First-principles data

Crystal & Case & Theory & Remark & Isotropic ¹⁷O HFCC [MHz] & ¹⁷O dipolar hyperfine coupling T (A∥ = a_iso + 2T) [MHz] & Local spin population from Voronoi analysis [electrons] \\
\hline
θ-aluminium oxide & Ga_Al-Si_Al, charge 0, spin 1/2, on the Al site with 4 O at a mean 1.77 Å and the Al site with 4 O at a mean 1.77 Å, about C1 symmetry, nucleus: O with 1 Si at 1.68 Å and 2 Al at 1.90 to 1.95 Å, 1.68 Å from the atom with the most spin & DD-PBE0 on HSE06 geometries & this charge is never the stable one & -88.8 & -7.30 & 0.062 \\